AlBiS [Cmc2$_1$, No. 36], (001) in-plane biaxial strain of -1% by r2SCAN meta-GGA → lattice constant a 3.417 Å, lattice constant b 15.27 Å, lattice constant c 6.258 Å, density 5.454 g/cm³, mean distance to the nearest neighbour 2.427 Å, shortest distance from Al to its first shell of neighbours 2.269 Å
V$_2$OF$_5$ [C2, No. 5], (001) in-plane biaxial strain of -2.4% by r2SCAN meta-GGA → lattice constant a 8.500 Å, lattice constant b 5.028 Å, lattice constant c 5.323 Å, density 3.703 g/cm³, mean distance to the nearest neighbour 1.865 Å, shortest distance from F to its first shell of neighbours 1.925 Å